According to DFT (r2SCAN), NaSc₂S₃ (space group P-3m1, No. 164) has a ρ_calc of 3.02 g/cm3, an energy above the convex hull of competing phases of 2 meV per atom, a cohesive energy (E_coh) of 5.04 eV per atom and a total DOS at the Fermi energy of 0.27 per eV per atom.
According to r2SCAN+U, Ba2MnTeO6 (space group Fm-3m) has a ρ_calc of 6.58 g/cm3 and an energy above the convex hull of competing phases of -52 meV per atom.